compound	space group	system	theory	lattice constant a [Å]	lattice constant b [Å]	lattice constant c [Å]	density [g/cm³]	mean distance to the nearest neighbour [Å]	shortest distance from Ir to its first shell of neighbours [Å]
TaMoIrCo5	Amm2	+1% biaxial strain in the (001) plane	DFT-PBE	4.225	5.309	8.947	12.64	2.526	2.491